compound, space group, system, method, work function Φ [eV]
Ca4InGe4, C2/c, "(100) surface, ending in Ca over Ge", DFT (r2SCAN), 3.38
LaRh3Si2 (10-10), P6/mmm, LaRh termination above Si, DFT (r2SCAN), 3.60
Zr5Si4, P41212, "(100) surface, ending in Si over half a plane of Zr and Zr2Si", DFT (r2SCAN), 3.96
Mn3GeC (110), I4/mcm, Mn2Ge2 termination above Mn, DFT (r2SCAN), 4.14
SrC18 (0001), P-62m, 6 C termination above 6 C and Sr, r²SCAN+rVV10, 3.97
η-Nb3Fe3N (110), -, Nb2Fe3N termination above Fe, DFT (r2SCAN), 3.76
Fe5Ir, Cmmm, "(010) surface, ending in 2 Fe over FeIr", DFT (r2SCAN), 3.59
BaYCoMnO5, Pm, "(100) surface, ending in BaYO2 over CoMnO3", DFT (r2SCAN), 1.83
Ti3CO2 (001), Fddd, Ti2CO termination above Ti2CO, DFT (r2SCAN), 3.03
famatinite-type Cu3AsSe4 (102), -, Cu3AsSe4 termination above Cu3AsSe4, DFT (r2SCAN), 5.36
CaCu2Al5 (011), Immm, Al termination above Cu, DFT (r2SCAN), 4.49
SrPd3Al2 (10-11), P6/mmm, half a layer of Pd termination above Al, DFT (r2SCAN), 3.94
GdB2 (10-10), P6/mmm, Gd termination above B, DFT (r2SCAN), 2.93
Heusler Ni2MnSb (110), -, Ni2MnSb termination above Ni2MnSb, DFT (r2SCAN), 4.39
SrCu2Si, R-3m, "(0001) surface, ending in half a plane of Sr over Cu", DFT (r2SCAN), 2.70
ScPd2Sn2 (001), Pmmn, ScSn termination above Pd and Pd, DFT (r2SCAN), 3.76